Pd3CuO (space group Pm-3m, no. 221)
functional: WC
D(E) averaged from about 0.2 eV below to about 0.2 eV above E_F: 0.556 states/eV per atom
G_Hill: 23.39 GPa
Young's modulus (Voigt–Reuss–Hill average): 67.06 GPa
elastic stiffness constant C11: 256.6 GPa
elastic stiffness constant C12: 124.3 GPa
elastic stiffness constant C44: 9.58 GPa